| formula | space group | case | theory | remark | result |
|---|---|---|---|---|---|
| zinc-blende GaP | F-43m | O on P's site next to a vacancy of Ga, charge -1, spin 1/2, about C1 symmetry, nucleus: Ga with 4 P at 2.33 to 2.38 Å, 2.33 Å from the atom with the most spin | DD-PBE0 on HSE06 geometries | - | net unpaired spin inside the atomic Voronoi polyhedron 0.009 electrons |
| anatase titanium dioxide | I4_1/amd | nickel substitutional on titanium (Ni_Ti), charge +2, spin 1, about C2 symmetry, nucleus: Ti with 6 O at 1.87 to 2.37 Å, 2.37 Å from the atom with the most spin, mean of 2 alike | DD-PBE0 on HSE06 geometries | a lower, rearranged state exists | net unpaired spin inside the atomic Voronoi polyhedron -0.008 electrons |
| rutile tin dioxide | P4_2/mnm | niobium substitutional on tin neighboring an indium substitutional on tin (Nb_Sn–In_Sn), charge +1, spin 1/2, about Cs symmetry, nucleus: Sn with 6 O at 2.05 to 2.11 Å, 4.9 Å from the atom with the most spin, mean of 2 alike | r2SCAN on HSE06 geometries | - | net unpaired spin inside the atomic Voronoi polyhedron 0.000 electrons |
| 4H-silicon carbide | P6_3mc | magnesium substitutional on silicon neighboring a fluorine substitutional on carbon (Mg_Si–F_C), 4H polytype, charge 0, spin 1/2, on the hexagonal site of C and the quasi-cubic site of Si, about C1 symmetry, nucleus: Si with 4 C at 1.86 to 1.89 Å, 2.93 Å from the atom with the most spin | HSE06 hybrid DFT | this charge is never the stable one | net unpaired spin inside the atomic Voronoi polyhedron 0.019 electrons; s-projected spin magnetization within the atom's PAW sphere 0.003 electrons; integrated p spin density inside the atomic PAW sphere 0.004 electrons; d-projected spin magnetization within the atom's PAW sphere 0.005 electrons |
| ordered Hf0.5Zr0.5O2 | Pc | nitrogen substitutional on oxygen neighboring a fluorine substitutional on oxygen (N_O–F_O), polar orthorhombic phase, Hf and Zr in alternate (001) planes, charge +1, spin 1/2, on the O site with 1 Hf and 2 Zr at a mean 2.11 Å and the O site with 2 Hf and 1 Zr at a mean 2.11 Å, about C1 symmetry, nucleus: F with 2 Zr at 2.14 to 2.29 Å and 1 Hf at 2.31 Å, part of the defect, 2.85 Å from the atom with the most spin | PBEsol on HSE06 geometries | this charge is never the stable one | net unpaired spin inside the atomic Voronoi polyhedron -0.002 electrons |
| silicon-I | - | sodium interstitial neighboring a substitutional gold impurity (Na_i–Au_Si), charge +1, spin 1/2, about Cs symmetry, nucleus: Si with 4 Si at 2.33 to 2.36 Å, 2.33 Å from the atom with the most spin, mean of 2 alike | DD-PBE0 on HSE06 geometries | the ground state is unsure | net unpaired spin inside the atomic Voronoi polyhedron 0.034 electrons |
| β-gallium oxide | C2/m | osmium substitutional on gallium (Os_Ga), charge +1, spin 1, on the Ga site with 6 O at a mean 2.00 Å, about Cs symmetry, nucleus: Ga with 4 O at 1.82 to 1.88 Å, 3.38 Å from the atom with the most spin, mean of 2 alike | DD-PBE0 on HSE06 geometries | - | net unpaired spin inside the atomic Voronoi polyhedron 0.005 electrons |
| hexagonal lanthanum oxide | P-3m1 | chromium substitutional on lanthanum (Cr_La), charge -1, spin 2, about C1 symmetry, nucleus: Cr with 4 O at 2.00 to 2.11 Å, part of the defect and with the most spin | DD-PBE0 on HSE06 geometries | - | net unpaired spin inside the atomic Voronoi polyhedron 3.723 electrons |
| zinc-blende gallium arsenide | - | tantalum interstitial (Ta_i), charge +1, spin 1, about C3v symmetry, nucleus: Ga with 4 As at 2.39 to 2.61 Å and 1 Ta at 2.52 Å, 2.52 Å from the atom with the most spin | DD-PBE0 on HSE06 geometries | - | net unpaired spin inside the atomic Voronoi polyhedron 0.010 electrons |
| alpha-Al2O3 | R-3c | interstitial Ni, charge +2, spin 1, about S6 symmetry, nucleus: Ni with 6 O at 1.97 Å and 2 Al at 2.24 Å, part of the defect and with the most spin | HSE06 hybrid DFT | - | net unpaired spin inside the atomic Voronoi polyhedron 1.625 electrons; integrated p spin density inside the atomic PAW sphere -0.003 electrons; d-projected spin magnetization within the atom's PAW sphere 1.619 electrons |
| hafnium oxide | Pca2_1 | hydrogen interstitial neighboring a tantalum substitutional on hafnium (H_i–Ta_Hf), charge -3, spin 1/2, about C1 symmetry, nucleus: Hf with 7 O at 2.04 to 2.27 Å, 3.47 Å from the atom with the most spin | PBEsol on HSE06 geometries | the electron may be partly the host's own | net unpaired spin inside the atomic Voronoi polyhedron 0.003 electrons |
| zinc-blende InP | F-43m | Fe on In's site, charge -1, spin 2, about D2d symmetry, nucleus: Fe with 4 P at 2.43 Å, part of the defect and with the most spin | DD-PBE0 on HSE06 geometries | - | net unpaired spin inside the atomic Voronoi polyhedron 3.502 electrons |
| beta-silicon nitride | P6_3/m | bismuth substitutional on silicon (Bi_Si), charge 0, spin 1/2, about Cs symmetry, nucleus: Bi with 4 N at 2.09 to 2.11 Å, part of the defect, 2.11 Å from the atom with the most spin | HSE06 hybrid DFT | this charge is never the stable one | net unpaired spin inside the atomic Voronoi polyhedron 0.208 electrons; s-projected spin magnetization within the atom's PAW sphere 0.205 electrons; integrated p spin density inside the atomic PAW sphere -0.047 electrons; d-projected spin magnetization within the atom's PAW sphere 0.005 electrons |
| m-zirconia | - | molybdenum substitutional on zirconium (Mo_Zr), charge +1, spin 1/2, about C1 symmetry, nucleus: Zr with 7 O at 2.05 to 2.27 Å, 3.43 Å from the atom with the most spin | PBEsol on HSE06 geometries | - | net unpaired spin inside the atomic Voronoi polyhedron 0.009 electrons |
| ZrSiO4 | I41/amd | vacancy of O next to a vacancy of Si, charge -1, spin 1/2, about C1 symmetry, nucleus: Zr with 8 O at 1.92 to 2.38 Å, 4.51 Å from the atom with the most spin | DD-PBE0 on HSE06 geometries | this charge is never the stable one | net unpaired spin inside the atomic Voronoi polyhedron 0.002 electrons |
| HfSiO4 | I41/amd | Al on Si's site next to F on O's site, charge -1, spin 1/2, about Cs symmetry, nucleus: O with 1 Si at 1.63 Å and 2 Hf at 2.11 to 2.25 Å, 4.35 Å from the atom with the most spin, mean of 2 alike | r2SCAN on HSE06 geometries | this charge is never the stable one | net unpaired spin inside the atomic Voronoi polyhedron 0.001 electrons |
| zinc-blende SiGe | F-43m | Ir on Si's site, an ordered alloy, charge 0, spin 1/2, about C3v symmetry, nucleus: Ge with 4 Si at 2.40 Å, 5.99 Å from the atom with the most spin, mean of 3 alike | r2SCAN on HSE06 geometries | - | net unpaired spin inside the atomic Voronoi polyhedron 0.022 electrons |
| cubic yttrium oxide | Ia-3 | zirconium substitutional on yttrium neighboring an aluminum substitutional on yttrium (Zr_Y–Al_Y), charge 0, spin 1/2, on the Y site with 6 O at a mean 2.28 Å and the Y site with 6 O at a mean 2.28 Å, about C1 symmetry, nucleus: Y with 6 O at 2.22 to 2.46 Å, 3.79 Å from the atom with the most spin | DD-PBE0 on HSE06 geometries | - | net unpaired spin inside the atomic Voronoi polyhedron 0.186 electrons |
| wurtzite aluminum nitride | P6_3mc | palladium substitutional on aluminum (Pd_Al), charge 0, spin 3/2, about C3v symmetry, nucleus: Pd with 4 N at 2.08 to 2.10 Å, part of the defect and with the most spin | PBEsol on HSE06 geometries | - | net unpaired spin inside the atomic Voronoi polyhedron 1.291 electrons |
| wurtzite gallium nitride | P6_3mc | scandium substitutional on gallium neighboring a cadmium substitutional on gallium (Sc_Ga–Cd_Ga), charge 0, spin 1/2, about Cs symmetry, nucleus: Cd with 4 N at 2.14 to 2.28 Å, part of the defect, 2.28 Å from the atom with the most spin | DD-PBE0 on HSE06 geometries | - | net unpaired spin inside the atomic Voronoi polyhedron 0.041 electrons |
| diamond-cubic germanium | - | fluorine interstitial neighboring a monovacancy (F_i–v_Ge), at the measured lattice, charge -1, spin 1, about Cs symmetry, nucleus: Ge with 4 Ge at 2.45 to 2.48 Å, 6.68 Å from the atom with the most spin, mean of 2 alike | DD-PBE0 on HSE06 geometries | the ground state is unsure; probably depends on the cell's size | net unpaired spin inside the atomic Voronoi polyhedron 0.023 electrons |